Calculated properties

Boron-site zinc in Tl3BO3 in #176 (site fraction 1/4) was studied in mBEEF (remark: doubtful: the moment doesn't fit the electron count, so bands are partly filled on this k-mesh), where its net μ_spin per cell equals 0.555 Bohr magnetons and its max. atomic spin moment m_s equals 0.038 Bohr magnetons.

The point defect Au_Ni in bunsenite (NiO) (12.5% Au doping) was studied in r2SCAN meta-GGA (remark: not the ground state), where its net μ_spin per cell equals 12.99 Bohr magnetons and its max. atomic spin moment m_s equals 1.701 Bohr magnetons.

The neutral point defect Cu_S (5-fold site) in KThCuS3 in Cmcm (36-atom supercell) was studied in GGA-PBEsol, where its net μ_spin per cell equals 1 Bohr magnetons and its max. atomic spin moment m_s equals 0.101 Bohr magnetons.

The neutral point defect Zn_Te in CaZnTeO5 in C2/c (32-atom supercell) was studied in r2SCAN+D3(BJ) (remark: doubtful: the cell isn't fully relaxed), where its net μ_spin per cell equals 4 Bohr magnetons and its max. atomic spin moment m_s equals 0.807 Bohr magnetons.

Within GGA-PBEsol, the point defect P_O (site 2 of 4) in hexagonal SrAl2O4 in P63 (substitution level 1/24) is found to have a net μ_spin per cell of 1 Bohr magnetons and a max. atomic spin moment m_s of 0.392 Bohr magnetons.

The point defect Sb_Ca in Ca2Ta2O7 in Fd-3m (substitution level 1/8) was studied in DFT-LDA (remark: doubtful), where its net μ_spin per cell equals 0.408 Bohr magnetons and its max. atomic spin moment m_s equals 0.055 Bohr magnetons.

The point defect I_S (site 4 of 4) in 8H-ZnS (12.5% I doping) was studied in r2SCAN+D3(BJ), where its net μ_spin per cell equals 0.916 Bohr magnetons and its max. atomic spin moment m_s equals 0.228 Bohr magnetons.

Within DFT-LDA, the point defect Ge_Al in MgInAlSe4 in I-4 (substitution level 1/8) (remark: doubtful: the moment doesn't fit the electron count, so bands are partly filled on this k-mesh) is found to have a net μ_spin per cell of 0.674 Bohr magnetons and a max. atomic spin moment m_s of 0.112 Bohr magnetons.

Within DFT-LDA, the neutral point defect Cu_i in K4CdBr6 in R-3c (44-atom supercell) (remark: doubtful: the moment doesn't fit the electron count, so bands are partly filled on this k-mesh) is found to have a net μ_spin per cell of 0.750 Bohr magnetons and a max. atomic spin moment m_s of 0.329 Bohr magnetons.

Within r2SCAN meta-GGA, the neutral point defect Vac_O (site 1 of 3) in KCr3O8 in P-1 (36-atom supercell) is found to have a net μ_spin per cell of 11 Bohr magnetons and a max. atomic spin moment m_s of 2.383 Bohr magnetons.

The point defect Pb_Au in KAuTe in P63/mmc (12.5% Pb doping) was studied in r2SCAN meta-GGA (remark: doubtful: the moment doesn't fit the electron count, so bands are partly filled on this k-mesh), where its net μ_spin per cell equals 0.556 Bohr magnetons and its max. atomic spin moment m_s equals 0.181 Bohr magnetons.

Within r2SCAN meta-GGA, the point defect Co_Pt in Rh7Pt in Fm-3m (substitution level 1/4) (remark: doubtful) is found to have a net μ_spin per cell of 2.728 Bohr magnetons.